r²SCAN+rVV10 gives orthorhombic K2TiO3 (space group Cmcm) a ρ_calc of 3.09 g/cm³, an E_compound − E_competing phases of -61 meV/atom and a cohesion energy of 5.25 eV atom⁻¹. Experimentally, it has a density of 3.1 g/cm³.
DFT (PBE) gives tetragonal Li4Ba (space group I4/mmm) a formation energy from the elements of 0.04 eV atom⁻¹.
HSEsol predicts that orthorhombic CsLi2Bi (space group Pmmn) has a formation energy from the elements of -0.60 eV atom⁻¹.
r²SCAN+U gives NASICON-type MnTi4(PO4)6 (remark: the magnetic order is undecided) a magnetic moment of 0.14 Bohr magnetons per atom.